When ordered BeSe0.375S0.625(100) surface in #8 is calculated with r2SCAN, the surface energy is 0.6 J/m2.
We ran r2SCAN on AcCoAl(100) surface in #12 (no spin) and found that its surface energy is 0.7 J/m2.
When the (011) surface of MgAs in Pbca is calculated with r2SCAN, the surface energy is 0.7 J/m2.
When Rb4Sc3Sb3Se8(11-22) surface in #164 is calculated with r²SCAN+rVV10 (remark: perhaps lowered by a distortion), the surface energy is 0.5 J/m2.
We ran r2SCAN on ordered CoGa0.5Al0.5(211) surface in #225 and found that its surface energy is 2.3 J/m2.
When the (100) surface of Zn26PdO27 in I4/mmm is calculated with r2SCAN, the surface energy is 1.1 J/m2.
We ran r2SCAN on V3WRe4OsAl(105) surface in #139 and found that its surface energy is 3.6 J/m2.
When the (010) surface of MgZnSi2N4 in Pc is calculated with r2SCAN, the surface energy is 2.1 J/m2.